W3MoS4Te4 (No. 6), As_S (site 2 of 4), site fraction 1/8 by DFT (r2SCAN) (remark: doubtful: it includes the strain energy of another functional's geometry) => substitution energy 1.45 eV
cubic BAs, (110) surface plane, 15.3 Å thick layer by RPBE => surface energy 1.28 J/m²
trigonal Te (No. 154) by DFT (r2SCAN) => lattice constant a 4.622 Å, lattice constant c 5.905 Å, density 5.817 g/cm³, mean distance to the nearest neighbour 2.827 Å, shortest distance between two atoms 2.827 Å [measured: a = 4.46 Å (trigonal), density = 6.24 g/cm³ (hexagonal (trigonal symmetry), 298 K)]
Cu6Hg3As4S12 (R3) by DFT-PBEsol => energy of formation -0.23 eV per atom
La2YLuO6 (P3m1), (11-20) surface, 3.8 Å film by DFT-PBEsol => mean distance to the nearest neighbour 2.148 Å, distance between the film's outermost nuclei 2.520 Å, shortest distance between two atoms 2.088 Å
ZrSn2GeSi2N8 (No. 6) by PET-OMat-S (machine-learned potential) => energy of formation -0.44 eV per atom
IrBr3 (No. 12), 2D sheet, 2-layer-thick film by r²SCAN+D3(BJ) => mean distance to the nearest neighbour 2.492 Å, height between the outermost atoms 8.832 Å, mean spacing of the layers 6.043 Å
SiO2 (Pna21), (100) surface, 5.1 Å film by HSE06@PBE => ionization potential 9.77 eV [measured: SiO2 (amorphous): ionisation energy = 9.4 eV]